Computed values

| Crystal | System | Theory | Remark | Result |
|---|---|---|---|---|
| Al- and F-doped o-Hf0.5Zr0.5O2 (Pca2₁), Al on 12.5% of cation sites and F on 6.25% of anion sites | zero stress, one Hf14Zr14Al4O60F4 special quasirandom structure (SQS) | PBEsol | a more distorted form of the stress-free polar phase is lower | direction-averaged clamped-strain static permittivity 25.5; low-frequency dielectric constant along [100], the long axis, at constant strain 20.4; ε22(0), electronic plus ionic, at fixed strain 25.6; κ along the polar axis c (static, fixed strain) 30.6 |
| polar orthorhombic (Pca2_1) ZrO2, Ce on 6.25% of cation sites, dopants filling adjacent cation planes in turn, planes normal to the polar phase's c axis | Zr30Ce2O64 cell at its equilibrium lattice parameters | r²SCAN | - | direction-averaged clamped-strain static permittivity 27.5; low-frequency dielectric constant along [100], the long axis, at constant strain 22.9; ε22(0), electronic plus ionic, at fixed strain 29.1; κ along the polar axis c (static, fixed strain) 30.4 |
| ZrO2:Y (12.5 cat%) in the monoclinic P21/c phase with compensating V_O on 3.12% of sites | Zr28Y4O62 SQS supercell, one configuration, matched to the polar phase's (001) plane at +2% biaxial strain, own lowest-energy orientation | r²SCAN | not checked against measurements | direction-averaged clamped-strain static permittivity 19.8; strain-clamped static permittivity along the film normal, with both the long axis and the twofold axis in the plane of the film 21.9; average high-frequency dielectric constant ε∞ 4.67; ε_min^S (static, smallest principal value) 17.3; intermediate principal clamped static permittivity ε^S 20.2; highest principal component of the static clamped-strain permittivity 22.0 |
| Hf0.5Zr0.5O2 in the polar orthorhombic Pca2_1 structure with La replacing 12.5% and Ce replacing 6.25% of the cations, charge-balanced by vacancies on 3.12% of the O sites | zero stress, one Hf13Zr13La4Ce2O62 special quasirandom structure (SQS) | HSE06 | the polar phase is strongly distorted | direction-averaged clamped-strain static permittivity 27.2; low-frequency dielectric constant along [100], the long axis, at constant strain 23.3; ε22(0), electronic plus ionic, at fixed strain 27.4; κ along the polar axis c (static, fixed strain) 30.8 |
| Hf0.5Zr0.5O2:Ba (3.12 cat%) in the monoclinic P21/c phase with compensating V_O on 1.56% of sites | Zr16Hf15BaO63 SQS supercell, one configuration, matched to the polar phase's (001) plane at +3% biaxial strain, own lowest-energy orientation | LDA | not checked against measurements | direction-averaged clamped-strain static permittivity 19.1; strain-clamped static permittivity along the film normal, with both the long axis and the twofold axis in the plane of the film 20.9; average high-frequency dielectric constant ε∞ 5.10; ε_min^S (static, smallest principal value) 16.3; intermediate principal clamped static permittivity ε^S 20.0; highest principal component of the static clamped-strain permittivity 20.9 |
| 6.25 cat.% Sr-doped tetragonal (P42/nmc) ZrO2 with charge-compensating vacancies on 3.12% of the oxygen sites and the dopants filling consecutive cation planes perpendicular to the c axis of the polar phase | Zr30Sr2O62 cell at its equilibrium lattice parameters | LDA | the same calculation in r2SCAN+rVV10 missed its lab check; the tetragonal cell is distorted, and is tetragonal only on average | direction-averaged clamped-strain static permittivity 30.4; ε_min^S (static, smallest principal value) 27.8; intermediate principal clamped static permittivity ε^S 30.3; highest principal component of the static clamped-strain permittivity 33.2 |
| Al/Ta co-doped tetragonal ZrO2 (P42/nmc) with 3.12% Al and 3.12% Ta on the cation sites | zero stress, one Zr30AlTaO64 special quasirandom structure (SQS) | r²SCAN | the same calculation in r2SCAN+rVV10 missed its lab check | direction-averaged clamped-strain static permittivity 62.7; ε_min^S (static, smallest principal value) 18.3; intermediate principal clamped static permittivity ε^S 83.1; highest principal component of the static clamped-strain permittivity 86.8 |
| rutile TiO2 supercell (8 formula units) containing 1 oxygen vacancy and 2 Ga substituting for Ti | most stable configuration found, (110)-oriented film coherently strained on MoO2, P1 symmetry, axes of the ideal rutile cell with a ≤ b, monodomain, 0 K, fixed strain | LDA | the same calculation in r2SCAN+rVV10 missed its lab check; for one orientation of the dopants; the cell is polar, so this may be a frozen ferroelectric's response; undoped rutile TiO2 comes out much too soft | orientationally averaged static dielectric constant 48.6; out-of-plane static dielectric constant 35.3; a-axis static dielectric constant 54.4; static κ along the b axis 54.9; static dielectric constant along c 36.5 |